BaCuSn4 [Cmcm]; r²SCAN; Fermi-level density of states g(EF) in the presence of SOC: 0.41 per eV per atom
orthorhombic intermetallic ScIrPtZn [Pmmm]; r²SCAN; Fermi-level density of states g(EF) in the presence of SOC: 0.17 per eV per atom; cohesive energy with SOC: 5.13 eV/atom
rhombohedral intermetallic AuSn2 [R-3m]; r²SCAN; Fermi-level density of states g(EF) in the presence of SOC: 0.39 per eV per atom
trigonal hafnium germanide (Hf10Ge7) [P-31m]; r²SCAN; Fermi-level density of states g(EF) in the presence of SOC: 0.44 per eV per atom
Fe5Ni5Ir2 [C2/m]; r²SCAN; Fermi-level density of states g(EF) in the presence of SOC: 0.68 per eV per atom; cohesive energy with SOC: 4.96 eV/atom
CoIr3 [Pmm2]; r²SCAN; Fermi-level density of states g(EF) in the presence of SOC: 0.83 per eV per atom; cohesive energy with SOC: 5.92 eV/atom
tetragonal lanthanum manganese iridium silicide (La2MnIr4Si3) [P-4m2]; r²SCAN; Fermi-level density of states g(EF) in the presence of SOC: 0.52 per eV per atom; cohesive energy with SOC: 6.05 eV/atom
rhombohedral thallium silver manganese bromide (TlAg2MnBr6) [R3]; r2SCAN+U+rVV10; Fermi-level density of states g(EF) in the presence of SOC: 0.50 per eV per atom
orthorhombic intermetallic Au3Bi [Pmmn]; r²SCAN; Fermi-level density of states g(EF) in the presence of SOC: 0.40 per eV per atom
monoclinic intermetallic MnPd3Sn [C2/c]; r²SCAN; Fermi-level density of states g(EF) in the presence of SOC: 0.35 per eV per atom
CsCuSbSe3 [P21/m]; r2SCAN+rVV10; Fermi-level density of states g(EF) in the presence of SOC: 0.58 per eV per atom
tetragonal intermetallic Ni4Pt [I4/m]; r²SCAN; Fermi-level density of states g(EF) in the presence of SOC: 1.15 per eV per atom; cohesive energy with SOC: 4.75 eV/atom
tetragonal InSb2Te [P4/mmm]; r2SCAN+rVV10; Fermi-level density of states g(EF) in the presence of SOC: 0.49 per eV per atom
TaMn4Pt15 [P4/mmm]; r²SCAN; Fermi-level density of states g(EF) in the presence of SOC: 0.66 per eV per atom; cohesive energy with SOC: 5.44 eV/atom
MnPd4Au2 [P1]; r²SCAN; Fermi-level density of states g(EF) in the presence of SOC: 0.42 per eV per atom
tetragonal intermetallic MgHfIr4Zn2 [P4/mmm]; r²SCAN; Fermi-level density of states g(EF) in the presence of SOC: 0.33 per eV per atom; cohesive energy with SOC: 5.06 eV/atom